- Ca2Pd2Cu [Immm], (100) surface, 4.2 Å film: GGA-PBEsol (remark: doubtful) DOS within ~0.2 eV of EF 0.539 states/eV per atom
- (10-10)-oriented rhombohedral AgCrTe2 surface [R-3m], film thickness 3.4 Å: r²SCAN+SOC DOS within ~0.2 eV of EF 0.543 states/eV per atom, maximum atom-resolved spin moment 3.732 Bohr magnetons, largest single-atom μ_orb (magnitude) 0.017 Bohr magnetons
- (100)-oriented monoclinic MoNbW4 surface [C2/m], film thickness 15.5 Å: GGA-PBEsol DOS within ~0.2 eV of EF 0.593 states/eV per atom
- ScZr2In3 [Cmmm], (100) surface, 13.2 Å film: DFT-LDA DOS within ~0.2 eV of EF 0.980 states/eV per atom
- Zr2Ag3 [P4/nmm], (100) surface, 5.2 Å film: HSE DOS within ~0.2 eV of EF 0.627 states/eV per atom
- (110)-oriented tetragonal Ag4Au surface [I4/m], film thickness 13.6 Å: WC (remark: doubtful) DOS within ~0.2 eV of EF 0.334 states/eV per atom
- rhombohedral Co4NiPd2 [R3m]: GGA-PBEsol DOS within ~0.2 eV of EF 1.163 states/eV per atom, spin polarisation of the electronic states near the Fermi level -68.46 %, maximum atom-resolved spin moment 1.857 Bohr magnetons
- LaRhSi [P213], (001) surface, 12.7 Å film: GGA-PBEsol DOS within ~0.2 eV of EF 0.657 states/eV per atom